Computed values

compound; space group; functional; remark; formation enthalpy [eV per atom]
LaLuGeN2O2; P3m1; PBEsol; -; -1.8
Pb2Hg2S3Te; #47; HSE06; doubtful: it includes the strain energy of another functional's geometry; -0.2
CsMnI3; #221; PBEsol; -; -1.0
MgTiBr6; #148; vdW-DF3-opt1; -; -1.6
PbGeSO6; #149; PBEsol; -; -1.3
V2Ir3Zn; #123; LDA; doubtful: it includes the strain energy of another functional's geometry; -0.5
Pd5Zn; #123; PET-OMAD-S (machine-learned potential); -; -0.2
HfCrN; #129; RPA@r2SCAN; -; -1.2
Fe3Rh5; #123; LDA; doubtful: it includes the strain energy of another functional's geometry; 0.0
Ti5Pb; #65; PBEsol; -; -0.1
ordered ZnSe0.2Te0.8; #82; PBEsol; -; -0.4
TeSe; #225; r2SCAN-L; -; 0.1
LaIr2In9; #191; r2SCAN; -; -0.3
Sc4In3Te; Cmmm; r2SCAN; -; -0.5
CaWF6; Fm-3m; LDA; -; -3.1
MnCo4MgAl2; #47; HSE06; doubtful: the cell isn't fully relaxed; -0.2
Ga2InPAs2; #156; PBEsol; -; -0.3
InGa6N7; #146; MACE-MPA-0+D3(BJ) (machine-learned potential); -; -0.5
Cu4Fe3Ni; #115; PBEsol; doubtful; 0.1
Rb3SeO4F; #140; PBEsol; -; -1.7
BaMgCu5P2; P4/mmm; PBEsol; -; -0.4
PbSiAs2; #122; vdW-DF-cx; -; 0.0
ordered WGe0.5Si1.5; #8; LDA; doubtful: it includes the strain energy of another functional's geometry; -0.3
SrPtZn4; #187; LDA; doubtful: it includes the strain energy of another functional's geometry; -0.4
CaY2Au2AgIn3; #8; LDA; doubtful: it includes the strain energy of another functional's geometry; -0.7
NiCuAl4; #12; PBEsol; -; -0.2
In5Sn2; #12; PBEsol; -; 0.0
ordered Hf0.5Zr0.5Al2; #216; PBEsol; -; -0.5
Fe6IrPdAl8; I4/mmm; BEEF-vdW; doubtful: it includes the strain energy of another functional's geometry; -0.5
Ti2TlN; #160; PBEsol; -; -1.1
Zn3BeN2O; P4/mmm; MACE-MPA-0 (machine-learned potential); -; -0.4
NiZnAs; #216; RPA@r2SCAN; -; -0.3